compound, system, method, remark, energy of the solute at its most stable segregation site minus that on a substitutional site in bulk CoSi2 [eV]
Mn replacing Si at the Σ11 (113)[1-10] STGB in fluorite-structure CoSi2, Γ = 1/0.94 atoms/nm², r²SCAN, not checked against measurements, -0.69